Computed values

| Compound | Symmetry | System | Functional | Theoretical HOMO-LUMO energy gap ΔEHL [eV] |
|---|---|---|---|---|
| In8N3P2As3 | Pm | Se substituting for P (site 2 of 2), 1 in 4 | MS0 | 0.000 |
| trigonal In₂Ga₂PSb₃ | P3m1 | point defect In_Sb (q = 0) (site 3 of 3), 32-atom cell | OFR2 | 0.000 |
| monoclinic InAl₅As₅Sb | Cm | point defect v_As (q = 0) (site 2 of 5), 36-atom cell | hybrid DFT (HSE06) | 0.000 |
| monoclinic Sr₂ScBiO₆ | P2₁/c | point defect Hf_Sc, 1 in 4 | DFT (PBEsol) | 0.000 |
| monoclinic Ga₅AlAs₂Sb₄ | Cm | point defect v_Ga (q = 0) (site 5 of 5), 36-atom cell | DFT (LDA) | 0.000 |
| Al3NP2 | P63mc | - | DFT (PBEsol) | 0.045 |
| stannite-type Cu₂HgSnTe₄ | - | point defect Be_Cu, 1 in 8 | DFT (r2SCAN) | 0.000 |
| Cu4In3AlSe8 | P1 | Hg substituting for In (site 1 of 3), 1 in 6 | DFT (PBEsol) | 0.000 |